When YNbO4 (M fergusonite (monoclinic), C2/c) is measured, the highest zone-centre phonon is 815 cm⁻¹ (powder, Raman-active modes only, Raman spectroscopy). tetragonal YNbO₄ was studied in DFT-PBEsol (remark: without LO-TO splitting), where its highest zone-center phonon frequency equals 786 cm-1.

Within r2SCAN+D3(BJ), trigonal Zr₃S₂Se₄ [P-3m1] (remark: without LO-TO splitting) is found to have a highest zone-center phonon frequency of 328 cm-1.

Within PET-OMAD-S (machine-learned potential), rhombohedral ordered Mo₀.₇₅W₀.₂₅Se₃ [R-3] is found to have a formation energy of -0.2 eV/atom.

Within rev-vdW-DF2, 3R-TaS₂ [R3m] is found to have a lowest optical phonon at the zone centre (negative if imaginary) of 226.8 cm⁻¹.